Compound, Symmetry, Theory, Remark, ΔH_mix relative to Rb₂AgSb (Cmcm) and K₂AgSb (Cmcm) [meV atom⁻¹]
rubidium potassium silver antimonide (RbKAgSb), Ama2, WC, doubtful: it includes the strain energy of another functional's geometry, 4.124